Formula, Symmetry, Functional, Energy above the ground-state hull [meV atom⁻¹], Atomisation energy per atom [eV/atom], D_calc [g/cm3], E_form (SOC) [eV/atom]
Nb2SiTe4, "P2_1/c, no. 14", r2SCAN+rVV10, 0.0, 4.62, 6.65, -0.560